First-principles data

GaIn5Se6, sheet; PBE+D3(BJ) (remark: doubtful); electron affinity χ: 4.26 eV
zincblende cadmium(II) telluride, V_Te (q = 0), 32-atom cell; PBEsol; mean outward relaxation of the nearest neighbours around the defect: -0.131 Å; maximum change in position of a host atom: 0.902 Å
Zn5MgO6 (No. 157); PBE (remark: doubtful); static k value: 9.5
Pb5S4Se (No. 12); LDA; computed bandgap: 0.27 eV
niobium monophosphide(110) surface (No. 109), 5.9 Å film; PBE (remark: doubtful: it includes the strain energy of another functional's geometry); surface energy σ: 2.16 J m⁻²
MoWO6 (No. 35); PBEsol; lattice parameter a: 10.72 Å; b-axis length: 10.74 Å; unit cell dimension c: 3.882 Å; D_calc: 5.587 g/cm3; mean bond length at the W site for 6-fold coordination: 1.930 Å
HfSnO4 (C2/m); PBE; volume per atom: 14.2 Å³/atom
PtZrSi2 (No. 51), Zr_Pt (q = 0), 32-atom cell; r2SCAN; density of states N(E) averaged over approximately EF ± 0.4 eV: 0.443 states/eV per atom
Hf2Al4C5 (No. 166), N_C (next to 6 Hf), 20% N; AM05; density of states N(E) averaged over approximately EF ± 0.4 eV: 0.131 states/eV per atom
Bi3Pd6SbSe4 (No. 8); r2SCAN; computed bandgap: 0.00 eV
SnSb (Pmna), (100) surface, 9.0 Å film; PBEsol (remark: doubtful); density of states N(E) averaged over approximately EF ± 0.2 eV: 0.466 states/eV per atom
AlGa2In2SbAs4 (No. 8); PBEsol+D3(BJ) (remark: doubtful: it includes the strain energy of another functional's geometry); mixing energy relative to In2Ga2AlSb5 and In2Ga2AlAs5 in the Cm structure: 8.925 meV/atom
Zn3SSeTe(11-20) surface (No. 156), 4.1 Å film; PBE; surface energy σ: 0.17 J m⁻²
rocksalt hafnium mononitride(001) surface, 6.7 Å film; PBE; work function φ: 2.11 eV [experiment: HfN (Fm-3m): work function = 3.7 eV]
Al3PtNiRu (No. 12); r2SCAN; ΔEf: -0.86 eV atom⁻¹
Al2YLaO6 (No. 155); HSE06@PBE; computed bandgap: 6.68 eV
MoW3S4Se4 (No. 187), P_Se (site 1 of 2), 25% P; LDA (remark: doubtful); total spin magnetic moment of the cell: 0.269 Bohr magnetons; maximum spin magnetic moment on a single atom: 0.067 Bohr magnetons
NbWAlC (P-6m2), N substituting for C, 1 in 8; r2SCAN (remark: doubtful: it includes the strain energy of another functional's geometry); substitution energy E_sub: -0.19 eV
CdZnTe2 (P3m1), (11-20) surface, 6.7 Å film; HSE06@PBE; computed bandgap: 2.58 eV
NaCl-type gadolinium monoantimonide, V_Sb (q = 0), 32-atom cell; r2SCAN; maximum spin magnetic moment on a single atom: 7.094 Bohr magnetons
SbGaSe2Te (No. 160), sheet, 3 layers; LDA; density of states at the Fermi level: 0.147 states/eV per atom
CrTiO4 (No. 65); PBEsol; volume per atom: 9.9 Å³/atom
Na2KSbS4 (No. 121); PBEsol; computed bandgap: 1.93 eV
InGa2N3 (I-4m2), Ge substituting for Ga, under +2% of biaxial strain in the (001) plane (on the ordered crystal's own axes), 1 in 10; PBEsol; lattice parameter a: 3.348 Å; unit cell dimension c: 13.83 Å; doped-site bond distance d_avg, averaged over the 4 nearest neighbours: 1.913 Å; volume change per atom: 0.638 %